ordered Zr₀.₅Ti₀.₅S₀.₅Se₁.₅ (P3m1), P = 3 GPa / rev-vdW-DF2 / D(E) averaged from about 0.2 eV below to about 0.2 eV above E_F: 0.234 states/eV per atom
PbGeO2 (Cmc21) / LDA (remark: doubtful: it includes the strain energy of another functional's geometry) / formation energy per atom: -1.3 eV atom⁻¹
Ca₂CdH₆ (I4/mmm), at the lattice parameters of Ca₂HgH₆ / r²SCAN / mean nearest-neighbor separation: 2.080 Å / average nearest-neighbor distance at the 6-coordinate Cd site: 1.958 Å
ordered Si₂.₅Ge₀.₅C₂ (Imm2), ε_[010] = -3%, uniaxial / PET-OMat-S (machine-learned potential) / E_strain: 10.75 meV per atom / tension-positive uniaxial stress: -9.957 GPa